{"formula": "bare Ru(0001)", "case": "reaction HfCp(NMe2)3 → Hf(C5H5)(NMe2)2* + NMe2* (HfCp(NMe2)3 = (cyclopentadienyl)tris(dimethylamido)hafnium) at a full inhibitor layer of benzaldehyde (bound by benzaldehyde → C7H5O* + ½ H2; 2.5 per nm²), less one molecule per cell,, 1.57 nm² cell", "xc": "r2SCAN+rVV10", "Bader charge of the reacting Ru atom at the transition state [e]": 0.19, "Bader charge of the reacting Hf atom at the transition state [e]": 2.27, "Bader charge of the reacting N atom at the transition state [e]": -1.06}